* Fe2Co in P-3m1: PBEsol (remark: doubtful) density of electronic states g(E) within roughly 0.4 eV on either side of the Fermi level 0.839 states/eV per atom
* TaSe₂, Sb on the Ta site (Sb_Ta) in a sheet, on 1 of 12 sublattice sites: LDA computed E_LUMO − E_HOMO 0.000 eV
* TiIrAl₅ in P4/mmm, No. 123, Ag on the Ir site (Ag_Ir), on 1 of 4 sublattice sites: r2SCAN (remark: doubtful) energy of substitution 3.34 eV
* NaBaScSi₂O₇ in P2₁/m, No. 11, neutral missing O atom (v_O) (site 3 of 5), 24-atom supercell: HSE06 computed largest eigenvalue gap in the neighborhood of the Fermi level 4.028 eV, computed E_LUMO − E_HOMO 4.028 eV
* KNaZn₃O₄ in Cm, No. 8, neutral Na on the Zn site (Na_Zn) (site 2 of 3), 27-atom supercell: HSE06 computed largest eigenvalue gap in the neighborhood of the Fermi level 2.452 eV, computed E_LUMO − E_HOMO 0.505 eV, total spin magnetic moment of the cell 1 μB, maximum local spin moment 0.587 μB
* Ca₆Mg₂N in Fm3̄m, No. 225: HSE06 density of electronic states g(E) within roughly 0.2 eV on either side of the Fermi level 0.671 states/eV per atom
* GdCu₄In in F4̄3m, No. 216, neutral missing Gd atom (v_Gd), 24-atom supercell: HSE12s (remark: doubtful: the k-mesh, or the interpolation on it, may be too coarse) total spin magnetic moment of the cell 21 μB
* ZrSn₂S₂Se₄ in Cm, No. 8, two-dimensional crystal, 1-layer slab: HLE17 (remark: doubtful) ionization energy 7.62 eV
* MnIr₂Al₃ in P4/mmm, No. 123: SevenNet-l3i5 (machine-learned potential) softest optical mode frequency at q = 0 (negative if unstable) 83.56 cm⁻¹
* Sc3Rh2 in P-3m1, (0001) surface, 16.6 Å film: r2SCAN+rVV10 density of electronic states g(E) within roughly 0.2 eV on either side of the Fermi level 0.738 states/eV per atom
* In6Ga2Te6SeS in P1: LDA mean atomic volume 26.2 Å^3/atom
* Cs₂K₂CdAsP in R3m, No. 160: PBEsol (remark: doubtful) average ε∞ 5.312, long-wavelength index of refraction (isotropic average) 2.305